DFT results

We ran HSE06+D3(BJ) on rhombohedral Cs$_{6}$OBr$_{4}$ [R$\bar{3}$c] (-1.6% biaxial strain in the (0001) plane) and found that its computed band gap is 3.0 eV.
When trigonal WTaSe$_{2}$Te$_{2}$ [P3m1] (-0.75% biaxial strain in the (0001) plane) is calculated with PBE+D3(BJ) (remark: doubtful), the density of states within about 0.4 eV of the Fermi level is 0.476 states/eV per atom.
We ran PBE on hexagonal NbFeAs$_{2}$Cl$_{2}$ [P$\bar{6}$m2] (no spin) and found that its density of states within about 0.4 eV of the Fermi level is 0.555 states/eV per atom.
We ran LDA on delta-TaN [Fm-3m] and found that its density of states within about 0.2 eV of the Fermi level is 0.401 states/eV per atom.
We ran PBEsol on Si3Ge2Sn [P3m1] (-0.5% biaxial strain in the (0001) plane) and found that its lowest optical phonon at the zone centre (negative if imaginary) is 52.69 cm⁻¹.
When bct elemental tin [I4/mmm] (started as Immm) is calculated with PBEsol, the density of states within about 0.2 eV of the Fermi level is 0.534 states/eV per atom, the mean Fermi velocity is 15.29 10⁵ m/s and the energy relative to the β-tin structure is 24.81 meV/atom.
When tetragonal SnHfO$_{4}$ [P$\bar{4}$2$_{1}$m] is calculated with PBE, the hole mass (harmonic mean over directions) is 1.767 m_e.
When trigonal Ga$_{2}$In$_{2}$Se$_{3}$Te [P3m1] is calculated with PET-OMAD-S (machine-learned potential) (remark: doubtful: it includes the strain energy of another functional's geometry), the formation energy is -0.4 eV per atom.
When rhombohedral ZnMgGeSiO$_{6}$ [R3] is calculated with GW (G0W0 from PBE), the computed smallest direct gap is 5.588 eV.
We ran r2SCAN on monoclinic SnPdCu$_{2}$ [P2$_{1}$/m] (+1% biaxial strain in the (001) plane) and found that its density of states within about 0.2 eV of the Fermi level is 0.337 states/eV per atom, its energy relative to the unstrained cell is 1.408 meV/atom and its mean in-plane stress, positive in tension is 1.632 GPa.
We ran PBE on Zn3STe2 [P3m1] and found that its elastic constant C13 is 28.27 GPa, its elastic constant C33 is 95.30 GPa, its elastic constant C44 is 21.00 GPa, its Poisson's ratio (Hill average) is 0.292, its longitudinal speed of sound in a polycrystal is 3.999 km/s and its transverse speed of sound in a polycrystal is 2.168 km/s.
When orthorhombic hafnium(IV) silicate [Cmmm] is calculated with B3LYP, the computed band gap is 4.0 eV. Experiment gives HfSiO4 (amorphous) a band gap of 6.0 eV.
We ran PBEsol on cubic AlZr$_{3}$ [Pm$\bar{3}$n] and found that its lowest optical phonon at the zone centre (negative if imaginary) is 122.2 cm⁻¹.
We ran rev-vdW-DF2 on Sc2BiO4Br [P4/mmm] and found that its electron effective mass is 0.87 electron masses.
We ran PBEsol on trigonal AlIn$_{2}$SbAs$_{2}$ [P3m1] (+1.6% biaxial strain in the (0001) plane) (remark: without LO-TO splitting) and found that its highest zone-center phonon is 338 cm⁻¹.
We ran PBE on PbHfO2S [P4/mmm] and found that its lattice constant a is 4.128 Å, its lattice constant c is 5.200 Å, its density is 8.430 g/cm³, its mean distance to the nearest neighbour is 2.342 Å, its shortest distance from S to its first shell of neighbours is 2.600 Å and its longest distance from S to its first shell of neighbours is 2.919 Å.
We ran HSE06 on CuAu-type GaInAs$_{2}$ and found that its computed smallest direct gap is 0.390 eV. Experimentally, Ga0.5In0.5As (alloy, F-43m) has a band gap of 0.72 eV (polycrystal, 300 K, direct, n = 5e16 to 2.5e18 cm-3, photoconductivity).
When trigonal Re$_{2}$W$_{2}$S$_{3}$Se$_{5}$ [P3m1] is calculated with PBE+D3(BJ), the density of states within about 0.4 eV of the Fermi level is 0.446 states/eV per atom.
We ran PBE on rhombohedral GaAlSc$_{2}$O$_{6}$ [R3] (on the lattice of In2AlGaO6) and found that its mean distance to the nearest neighbour is 2.013 Å and its mean distance from the Sc site to its 6 nearest neighbours is 2.168 Å.
We ran LDA on orthorhombic VTaS$_{5}$ [Pmm2] (+2.25% shear strain between [100] and [010]) and found that its density of states within about 0.2 eV of the Fermi level is 0.310 states/eV per atom, its energy relative to the unstrained cell is 0.656 meV/atom and its shear stress is 0.406 GPa.
We ran PBE on cubic AgCo [Pm$\bar{3}$m] and found that its volume is 14 Å³ per atom.
We ran PBE+D3(BJ) on tetragonal rutile tin(IV) oxide (+0.8% uniaxial strain along [001]) and found that its energy relative to the unstrained cell is 0.661 meV/atom and its uniaxial stress, positive in tension is 2.241 GPa.
We ran PBE on cubic GeSnO$_{4}$ [F$\bar{4}$3m] and found that its shear modulus (Hill average) is 18.43 GPa, its Young's modulus (Hill average) is 51.73 GPa, its elastic constant C11 is 101.2 GPa, its elastic constant C12 is 83.09 GPa and its elastic constant C44 is 29.59 GPa.
When a nanosheet of BiSb$_{3}$S$_{6}$ is calculated with PBEsol, the computed band gap is 0.6 eV.
We ran PBEsol on CuZn7O8 [Amm2] and found that its formation energy is -1.3 eV per atom.
When orthorhombic Mo$_{2}$W [Fmmm] is calculated with r2SCAN, the density of states within about 0.2 eV of the Fermi level is 0.518 states/eV per atom and the mean Fermi velocity is 7.486 10⁵ m/s.
When hexagonal MoSnTe$_{4}$ [P$\bar{6}$m2] is calculated with LDA, the volume is 27 Å³ per atom.
When Li2FeCoO4 [R-3m] is calculated with PET-OMat-S (machine-learned potential), the energy relative to the C2/m structure is -11.69 meV/atom.
When cubic SnPb [Pm$\bar{3}$m] is calculated with PET-OMAD-S (machine-learned potential), the energy relative to the P4/mmm structure is -63.47 meV/atom.
We ran CHGNet 0.3.0 (machine-learned potential) on rhombohedral BiAgSeTe [R3m] (-2.4% biaxial strain in the (11-20) plane) and found that its volume is 32 Å³ per atom.
We ran PBE on rhombohedral SiGe [R$\bar{3}$m] (-0.5% biaxial strain in the (11-20) plane) and found that its volume is 22 Å³ per atom.
We ran PBEsol on 2H-copper indium oxide [P6$_{3}$/mmc] (remark: doubtful) and found that its static dielectric constant is 9.